formula; system; theory; remark; depth of the projectile (below the host's highest atom, negative above it) [Å]
Br-passivated 2×1 Si(100) surface with each dimer atom capped by a single Br; one impact of a neutral 75 eV Ar atom, θ = 0°, impact point 0.1 Å from the topmost atom, Br, trajectory 0.10 Å from Br sitting 2.1 Å above the top and 0.70 Å from top-level Si, T = 0 K, at the instant of maximum force on the projectile; r2SCAN molecular dynamics; "the slab is thin for this impact; one trajectory, not a mean"; -3.21